Computed values

| compound | symmetry | case | theory | remark | result |
|---|---|---|---|---|---|
| C-type Y2O3 | - | Na substitutional on Y, at the 8a Wyckoff position with 6 O nearest neighbours, average distance 2.28 Å | DFT-r2SCAN | this charge state isn't settled | sodium Bader net charge at a total defect charge of +1 0.87 e; sodium Bader net charge at a total defect charge of -2 0.87 e |
| β-Si3N4 | No. 176 | interstitial Na atom | DFT-r2SCAN | - | sodium Bader net charge at a total defect charge of +1 0.85 e |